Relaxed structures from a DFT study of Ga on In's site in In2O3 (Ia-3)

They can include metastable forms and reference structures, such as a clean host or a free molecule. Learned potentials proposed many of the starting structures, and made any amorphous part.

A periodic cell (GaIn63O96), relaxed in HSEsol:
160
Lattice="-10.0584 0 10.0584 -10.0584 0 -10.0584 0 -10.0584 -10.0584" pbc="T T T"
In -10.439 -10.02 -17.624
O -8.898 -8.958 -16.647
O -11.715 -8.82 -16.277
In -10.098 -7.567 -15.467
In -7.555 -9.717 -15.087
O -13.531 -8.877 -13.972
O -8.968 -8.504 -13.913
O -11.16 -6.589 -13.926
O -6.218 -8.955 -13.531
In -9.72 -10.057 -12.575
In -12.574 -7.542 -12.577
In -7.545 -7.544 -12.572
In -10.401 -5.03 -12.583
O -11.245 -8.949 -11.611
O -8.871 -6.133 -11.613
O -8.502 -8.87 -11.161
O -13.982 -8.504 -11.243
O -3.929 -8.499 -11.219
O -6.122 -6.584 -11.232
O -11.612 -6.213 -11.175
O -11.162 -3.474 -11.246
In -10.056 -7.542 -10.401
In -12.573 -9.717 -10.058
In -7.534 -5.371 -10.057
In -12.572 -4.686 -10.06
In -2.538 -9.679 -10.019
In -15.089 -7.545 -9.716
In -4.991 -7.521 -9.678
In -10.06 -2.504 -9.716
O -6.554 -8.868 -8.952
O -13.531 -6.215 -8.955
O -8.504 -3.841 -8.954
O -11.62 -1.161 -8.957
O -16.642 -8.873 -8.949
O -11.162 -8.502 -8.872
O -8.942 -6.582 -8.874
O -3.375 -6.268 -8.867
O -13.979 -3.476 -8.872
O -1.191 -8.403 -8.819
O -13.903 -8.956 -8.5
O -16.274 -6.136 -8.503
O -6.191 -6.13 -8.498
O -11.243 -3.912 -8.505
O -8.886 -1.092 -8.503
O -3.791 -8.868 -8.402
In -5.351 -10.038 -7.533
In -17.608 -7.543 -7.541
In -12.574 -7.544 -7.543
In -7.54 -7.545 -7.545
Ga -2.515 -7.544 -7.543
In -4.65 -5.068 -7.52
In -14.747 -5.029 -7.544
In -9.716 -5.027 -7.545
In -12.572 -2.51 -7.542
In -7.545 -2.515 -7.543
O -1.24 -6.22 -6.684
O -8.874 -8.952 -6.583
O -11.245 -6.132 -6.586
O -16.279 -3.929 -6.581
O -6.204 -3.938 -6.583
O -13.907 -1.115 -6.586
O -3.84 -6.685 -6.267
O -16.205 -8.506 -6.212
O -6.145 -8.501 -6.21
O -13.986 -6.587 -6.214
O -8.956 -3.473 -6.217
O -11.165 -1.524 -6.219
O -11.616 -8.873 -6.131
O -18.594 -6.22 -6.134
O -8.506 -6.215 -6.138
O -3.47 -3.868 -6.129
O -13.534 -3.844 -6.135
O -6.586 -1.188 -6.132
In -10.059 -7.543 -5.37
In -15.092 -2.517 -5.368
In -5.03 -2.525 -5.37
In -2.493 -5.409 -5.067
In -7.547 -9.719 -5.025
In -12.574 -5.371 -5.028
In -17.613 -4.695 -5.032
In -7.542 -4.69 -5.031
In -12.584 -0.321 -5.049
In -5.009 -7.554 -4.707
In -15.091 -7.546 -4.685
In -10.063 -2.505 -4.694
O -13.536 -8.875 -3.911
O -16.645 -6.218 -3.925
O -6.574 -6.222 -3.935
O -1.555 -3.856 -3.937
O -11.612 -3.839 -3.928
O -8.507 -1.188 -3.923
O -8.959 -8.506 -3.838
O -11.166 -6.584 -3.844
O -16.195 -3.482 -3.842
O -6.135 -3.478 -3.841
O -13.984 -1.552 -3.845
O -3.927 -1.556 -3.84
O -6.213 -8.954 -3.477
O -13.903 -6.139 -3.475
O -3.84 -6.135 -3.505
O -18.93 -3.925 -3.476
O -8.873 -3.923 -3.48
O -11.252 -1.094 -3.485
In -9.725 -10.055 -2.504
In -12.573 -7.546 -2.509
In -7.545 -7.544 -2.514
In -15.428 -5.032 -2.511
In -10.399 -5.026 -2.516
In -5.365 -5.033 -2.523
In -17.602 -2.513 -2.515
In -12.574 -2.515 -2.514
In -7.546 -2.516 -2.513
In -2.515 -2.515 -2.514
In -14.749 -0.004 -2.512
In -4.689 0 -2.504
O -8.876 -6.134 -1.551
O -3.841 -3.926 -1.556
O -6.218 -1.105 -1.551
O -11.25 -8.953 -1.523
O -13.895 -3.936 -1.542
O -16.275 -1.107 -1.547
O -6.131 -6.582 -1.19
O -11.164 -3.477 -1.183
O -19.013 -1.552 -1.187
O -8.953 -1.548 -1.186
O -8.516 -8.866 -1.093
O -11.617 -6.211 -1.114
O -16.64 -3.842 -1.104
O -6.578 -3.843 -1.106
O -13.536 -1.191 -1.1
O -3.476 -1.174 -1.091
In -10.08 -7.534 -0.32
In -15.084 -2.524 -0.334
In -5.028 -2.512 -0.339
In -7.543 -5.369 -0.003
In -12.564 -4.708 0.022
In -17.606 -0.34 0.003
In -7.535 -0.335 0.005
In -10.055 -2.513 0.34
O -8.507 -3.846 1.105
O -11.614 -1.185 1.107
O -8.945 -6.587 1.182
O -13.983 -3.505 1.192
O -16.192 -1.557 1.189
O -6.124 -1.543 1.194
O -11.241 -3.914 1.558
O -8.869 -1.101 1.553
In -9.738 -5.05 2.506
In -12.576 -2.519 2.515
In -7.545 -2.515 2.515
In -15.432 -0.003 2.518
In -10.401 -0.001 2.516
O -13.905 -1.117 3.478
O -8.966 -3.486 3.837
O -11.168 -1.554 3.844
O -6.582 -1.183 3.925
In -12.576 -0.343 5.033
In -10.061 -2.517 5.369
O -8.511 -1.187 6.136
O -11.248 -1.104 6.587
